Computed values

Calculations on Hf2Co2Ag (space group P4/mbm) with vdW-DF3-opt2 yield an average volume per atom of 15.6 A^3/atom.
Calculations on HfZrTiO6 (space group I4mm) with MACE-MPA-0 (machine-learned potential) yield a lowest ω_opt(Γ) (< 0 if imaginary) of -155.5 1/cm.
With DFT-PBEsol, we obtain for Al3B2As4Sb (space group Cm) a calculated minimum direct energy gap of 0.726 eV.
Calculations on MnGaGe (space group P4/nmm) ((001) biaxial strain, ε = +2.4%) with rSCAN (remark: doubtful) yield an average volume per atom of 15.8 A^3/atom.
With PET-OMat-S (machine-learned potential), we obtain for CaBe2Ge2-type YIr2Si2 (+2.4% uniaxial deformation along [001]) an E_strain of 5.103 meV atom⁻¹ and a uniaxial stress (+ tensile, − compressive) of 3.989 GPa.
With TASK, we obtain for Zn6GaAl (space group Cmmm) (atomic ordering with P4/mmm symmetry) a D(E) averaged from about 0.4 eV below to about 0.4 eV above EF of 0.255 states/eV per atom.
Calculations on CdHfF6 (space group R-3) with HSE06+BSE yield a binding energy Eb of the lowest-energy direct exciton of 2.322 eV, an energy of the lowest optically active exciton of 6.759 eV and a refractive index at 589 nm including excitonic effects of 1.507.
Calculations on TiPdNiAl (space group P-6m2) (-1% biaxial strain in the (10-10) plane) with DFT (r2SCAN) (remark: doubtful: the differences between the cells may be largely numerical noise or rounding) yield a D(E) averaged from about 0.2 eV below to about 0.2 eV above EF of 0.675 states/eV per atom.